Compound	Symmetry	Functional	Result	measured
LaCr(PO$_{4}$)$_{2}$	P$\bar{3}$	r²SCAN+U shifted to the HSE06 gap	long-wavelength index of refraction 1.80; clamped-ion dielectric permittivity ε(∞) 3.23; n(589 nm) 1.82; long-wavelength refractive-index anisotropy 0.024; birefringence at a wavelength of 589 nm 0.025; Abbe no. 51	-
PbIn$_{2}$SnCl$_{6}$	R3	r²SCAN+rVV10 shifted to the HSE06 gap	long-wavelength index of refraction 2.19; clamped-ion dielectric permittivity ε(∞) 4.81; n(589 nm) 2.32; long-wavelength refractive-index anisotropy 0.107; birefringence at a wavelength of 589 nm 0.166; Abbe no. 12	-
CaCu$_{2}$O$_{4}$	Pbcm	r²SCAN shifted to the HSE06 gap	long-wavelength index of refraction 2.55; clamped-ion dielectric permittivity ε(∞) 6.52; n(589 nm) 3.01; long-wavelength refractive-index anisotropy 0.712; birefringence at a wavelength of 589 nm 1.133; direct optical absorption onset E$_{onset}$ at 1 μm⁻¹ 2.23 eV	-
AgIn5S8	F-43m	r²SCAN shifted to the HSE06 gap	long-wavelength index of refraction 2.59; clamped-ion dielectric permittivity ε(∞) 6.70; n(589 nm) 2.80; direct optical absorption onset E$_{onset}$ at 1 μm⁻¹ 2.27 eV; calculated absorption onset relative to the band gap 1.32 eV; direct optical absorption onset E$_{onset}$ at 10 μm⁻¹ 3.05 eV	-
K₂UF₆	P-62m	r²SCAN+U shifted to the HSE06 gap	long-wavelength index of refraction 1.53; clamped-ion dielectric permittivity ε(∞) 2.35; n(589 nm) 1.54; long-wavelength refractive-index anisotropy 0.013; birefringence at a wavelength of 589 nm 0.014; Abbe no. 70	K2UF6 (phase not stated): refractive index 1.484 (at 589 nm, middle principal value)
GaTeI7	Pc	r²SCAN+rVV10 shifted to the HSE06 gap	long-wavelength index of refraction 2.41; clamped-ion dielectric permittivity ε(∞) 5.80; n(589 nm) 2.78; long-wavelength refractive-index anisotropy 0.113; birefringence at a wavelength of 589 nm 0.182; direct optical absorption onset E$_{onset}$ at 1 μm⁻¹ 2.56 eV	-
Sr$_{3}$O$_{2}$(PO$_{4}$)	Cmc2$_{1}$	r²SCAN shifted to the HSE06 gap	long-wavelength index of refraction 1.84; clamped-ion dielectric permittivity ε(∞) 3.38; n(589 nm) 2.12; long-wavelength refractive-index anisotropy 0.512; birefringence at a wavelength of 589 nm 1.136; direct optical absorption onset E$_{onset}$ at 1 μm⁻¹ 2.52 eV	-
CaTmAgTe$_{3}$	P2$_{1}$/m	r²SCAN+rVV10 shifted to the HSE06 gap	long-wavelength index of refraction 2.90; clamped-ion dielectric permittivity ε(∞) 8.41; n(589 nm) 3.34; long-wavelength refractive-index anisotropy 0.065; birefringence at a wavelength of 589 nm 0.185; direct optical absorption onset E$_{onset}$ at 1 μm⁻¹ 1.78 eV	-